GaCo2Sc (space group Fm-3m, #225)
functional: r²SCAN
total magnetic moment per atom: 0.00 μB per atom
lab value: saturation moment per atom 0.125 μB (at 4.2 or 5 K)

HgCd3S4 (space group I-42m)
functional: r2SCAN+rVV10
total magnetic moment per atom: 0.00 μB per atom

AgCu4Pr (space group F-43m, #216)
functional: r²SCAN
remark: 4f moments left out
total magnetic moment per atom: 0.00 μB per atom

Cd4GeS6 (space group Cc, #9)
functional: HSE
total magnetic moment per atom: 0.00 μB per atom

C3O6N8 (space group P2_12_12, #18)
functional: r2SCAN+rVV10
total magnetic moment per atom: 0.00 μB per atom

Pt7MnSb2 (space group I4/mmm, #139)
functional: r²SCAN
remark: the magnetic order is undecided
total magnetic moment per atom: 0.43 μB per atom

Ho2S3 (space group Pnma, #62)
functional: r²SCAN
remark: 4f moments left out
total magnetic moment per atom: 0.00 μB per atom

BeCd11Mg4Te16 (space group I-42m, #121)
functional: HSEsol
total magnetic moment per atom: 0.00 μB per atom

InLuO3 (space group P6_3cm, #185)
functional: r2SCAN+rVV10
total magnetic moment per atom: 0.00 μB per atom

BaSn2S5 (space group Pccn)
functional: r²SCAN
total magnetic moment per atom: 0.00 μB per atom

Mo3InSe3 (space group P6_3/m, #176)
functional: r2SCANh
total magnetic moment per atom: 0.00 μB per atom

ScCuS2 (space group P3m1, #156)
functional: r²SCAN
total magnetic moment per atom: 0.00 μB per atom